Calculated properties

Compound; Symmetry; Functional; Result; experimental value
Ca4ZnO5; I4/mmm; DFT-PBE; "density 3.774 g/cm³; mean distance to the nearest neighbour 2.274 Å; lattice constant a 3.384 Å; lattice constant c 23.49 Å; mean distance from the Ca site to its 6 nearest neighbours 2.392 Å"; -
MgCu2-type LaAl2; -; DFT-PBEsol; "density 4.892 g/cm³; mean distance to the nearest neighbour 3.014 Å; lattice constant a 8.060 Å; mean distance from the La site to its 16 nearest neighbours 3.379 Å"; density 4.74 g/cm³ (X-ray density), a = 8.14 Å (C15)
niobium aluminum nitride (Nb2AlN3); C2/m; DFT-PBEsol; "density 7.201 g/cm³; mean distance to the nearest neighbour 2.066 Å; lattice constant a 10.36 Å; lattice constant b 2.944 Å; lattice constant c 8.550 Å; β of the conventional cell 115.6 °"; -
Co4TiAl3 intermetallic; Im-3m; DFT-PBE; "density 6.286 g/cm³; mean distance to the nearest neighbour 2.501 Å; lattice constant a 5.775 Å; mean distance from the Ti site to its 8 nearest neighbours 2.501 Å"; -